First-principles data

Ge4SSeTe2, ultrathin sheet by rev-vdW-DF2 => theoretical direct band gap 0.793 eV
ordered W0.5Mo0.5O2 (Cm, no. 8), pressure: 4 GPa by HSE06@PBE => theoretical direct band gap 2.099 eV
Ba3ZrSn2O9 (Cmmm, no. 65), biaxially strained by -2.25% in the (001) plane by GGA-PBE => theoretical direct band gap 2.502 eV
smithsonite (ZnCO3) (R-3c) by r²SCAN => theoretical direct band gap 5.338 eV
rutile GeO2 (P42/mnm), -1.6% uniaxial strain along [100] by HSE06@PBE => theoretical direct band gap 3.014 eV [experiment: unstrained GeO2 (rutile, P42/mnm): optical gap 5.35 eV (direct-allowed transition)]
BiAsSe2Te, ultrathin sheet by GGA-PBE => theoretical direct band gap 1.110 eV
Na2KAlF6 (Fm-3m, no. 225) by GGA-PBEsol => theoretical direct band gap 5.329 eV
nordenskiöldine (CaB2SnO6) by LDA => theoretical direct band gap 3.881 eV
InGa2As2P (P3m1, no. 156) by WC => theoretical direct band gap 0.269 eV
CuAlSSe (Pmm2, no. 25) by HSE03 => theoretical direct band gap 2.035 eV
WMoTe4, sheet, +0.8% biaxial strain in its plane by HSE06@PBE (remark: doubtful: the k-points may have missed a band edge, or a crossing of bands) => theoretical direct band gap 1.437 eV
rhodochrosite (MnCO3) by LAK => theoretical direct band gap 3.762 eV
W2S3Te (P3m1) by LDA => theoretical direct band gap 1.159 eV
CuPt-type In0.5Ga0.5As, biaxially strained by +1.2% in the (0001) plane by GGA-PBE (remark: doubtful: the gap is so narrow that the bands may be crossed or inverted) => theoretical direct band gap 0.016 eV [experiment: In0.5Ga0.5As (alloy, F-43m): band gap 0.72 eV (polycrystal, 300 K, direct, n = 5e16 to 2.5e18 cm-3, photoconductivity)]
KSrZrNbO6 (P4/nmm, no. 129), biaxially strained by +1.5% in the (001) plane by GGA-PBEsol => theoretical direct band gap 1.004 eV
Si2GeO6 (C222, no. 21), under uniaxial strain of -2% in the [100] direction by PBE0@PBE => theoretical direct band gap 7.340 eV